## thermal ALD process for NiSi with Ni(PF3)4 as the first precursor and SiH2Cl2 as the second reactant on Ni- and Si-co-terminated NiSi(111), doses: 10 Pa for 2 s then 100 Pa for 10 s, with 5 s purges
a mean-field microkinetic model on optB88-vdW//rev-vdW-DF2 (worse than guessing on published processes) results
remark: this model missed its lab check; no growth of NiSi; that may be false, as this functional puts deposition too far uphill
net Ni GPC at 100 °C: 0.00 atoms/nm²
net Si GPC at 100 °C: 0.00 atoms/nm²
net Ni GPC at 200 °C: 0.00 atoms/nm²
net Si GPC at 200 °C: 0.00 atoms/nm²
net Ni GPC at 300 °C: 0.00 atoms/nm²
net Si GPC at 300 °C: 0.00 atoms/nm²

## thermal ALD of Ni2Si on Ni-terminated δ-Ni2Si(100) (axes b < a < c) from NiCp2, then SiHCl3, then H2, doses: 10 Pa for 2 s then 100 Pa for 10 s then 100 Pa for 10 s, with 5 s purges
a mean-field microkinetic model on RPBE//rev-vdW-DF2 (worse than guessing on published processes) results
remark: this model missed its lab check; the model has no sink for the precursor's carbon, so any that stays limits growth; some by-products' volatility is assumed; no growth of Ni2Si; that may be false, as this functional puts deposition too far uphill
net Ni GPC at 100 °C: 0.00 atoms/nm²
net Si GPC at 100 °C: 0.00 atoms/nm²
net Ni GPC at 200 °C: 0.00 atoms/nm²
net Si GPC at 200 °C: 0.00 atoms/nm²

## thermal ALD of NiSi2 on Si-terminated NiSi2(111) from NiCl2, then SiHCl3, then H2, doses: 10 Pa for 2 s then 100 Pa for 10 s then 100 Pa for 10 s, with 5 s purges
a mean-field microkinetic model on RPBE//rev-vdW-DF2 (worse than guessing on published processes) results
remark: this model missed its lab check; growth from the precursor alone may be false; some by-products' volatility is assumed; saturation is unsure, as dense layers rebuild the surface; self-limited growth, off the film's composition; not yet steady
net Ni GPC at 400 °C: 0.22 atoms/nm²
net Si GPC at 400 °C: 0.00 atoms/nm²